Calculations on Zn$_3$SSe$_2$(100) (#36) (11.7 Å thick) with revPBE (remark: doubtful: it includes the strain energy of another functional's geometry) yield a surface energy of 0.24 J/m².

Calculations on ferrite (iron) with r2SCAN yield a density of states N(E) averaged over approximately E$_F$ ± 0.4 eV of 0.717 states/eV per atom, a spin polarization around the Fermi energy of -58.64 % and a largest local spin magnetic moment μ$_{spin}$ of 2.665 μ_B. Experiment gives it an ordered moment of 2.18 μB (for Fe, spin moment, 3d plus 4s, neutron diffraction).

Calculations on a $\mathrm{S_{As}}$ center (site 1 of 4) in ordered AlAs$_{0.8}$Sb$_{0.2}$ (#8) (sublattice concentration 1/12) with PBE yield a unit-cell edge length a of 7.153 Å, a unit cell dimension b of 4.134 Å, a unit cell dimension c of 16.89 Å, a mean distance between the dopant and its 4 nearest neighbours of 2.501 Å and a ΔV/V (per-atom volumes) of -0.241 %.

With PBEsol, we obtain for Y$_6$Fe$_3$Cu (#147) an atomic volume of 21.5 Å^3/atom.

With AM05, we obtain for the (0001) surface of In2O3 (P3121) (7.4 Å film) an electron affinity (EA) of 5.87 eV. In experiments on In2O3 (Ia-3), the electron affinity is 4.45 eV.

With PBE, we obtain for ordered CdS$_{0.6}$Se$_{0.4}$ (#160) an E$_{form}$ of -0.62 eV/atom.

Calculations on Ca$_3$In$_2$As$_4$(001) (#58) (8.7 Å thick) with PBEsol yield a surface energy of 0.84 J/m².

With PBE, we obtain for cubic Ag2O (Pn-3m) a theoretical density of 6.906 g/cm3, an average distance from each atom to its closest neighbor of 2.084 Å, a unit-cell edge length a of 4.812 Å and an average nearest-neighbor distance around Ag (CN = 2) of 2.084 Å. When it is measured, the density is 7.14 g/cm³ (298 K) and a = 4.74 Å (C3 (cuprite type), diffraction).

Calculations on TiNiSi-type MnCoSi(010) (3.6 Å thick) with LDA yield an electron work function of 4.51 eV.

With r2SCAN, we obtain for a 2D slab of ZrAsBr (#156) (number of layers: 3) (remark: doubtful) a hole conductivity effective mass (directional harmonic mean) of 1.047 m_0.

With PBE, we obtain for Ga$_6$AlInN$_8$ (#6) a theoretical density of 5.760 g/cm3, an average distance from each atom to its closest neighbor of 1.959 Å, a unit-cell edge length a of 5.283 Å, a unit cell dimension b of 3.246 Å, a unit cell dimension c of 11.30 Å and a β angle of the conventional unit cell of 90.05 deg.

With r2SCAN, we obtain for MgAlPO$_5$ (#14) an atomic volume of 12.4 Å^3/atom.